First-principles data

crystal & symmetry & system & functional & remark & result \\
\hline
Cs2RbTlCl4 & I4/mmm & +1% uniaxial strain along [001] & PET-OMAD-S (machine-learned potential) & - & lowest optical phonon at the zone centre (negative if imaginary) -55.43 cm⁻¹ \\
lead mercury selenide (PbHg4Se5) & Imm2 & in the PbHg4S5 lattice & GW (G0W0@r2SCAN) & doubtful: a control may not isolate what it is meant to, or may not be quite as described & theoretical smallest direct gap 1.227 eV \\